ordered Sn$_{0.625}$Si$_{0.375}$ (P$\bar{4}$3m) by DFT (PBEsol) → Vickers hardness (empirical model) 4.749 GPa, longitudinal wave speed c$_L$ in a polycrystal 4.453 km s⁻¹, polycrystalline transverse sound velocity 2.532 km s⁻¹, Debye temperature from elastic constants 273.8 K
arsenopyrite FeAsS by DFT (PBE) (remark: doubtful) → directional harmonic mean hole mass ⟨1/m$_h$*⟩⁻¹ 2.246 m₀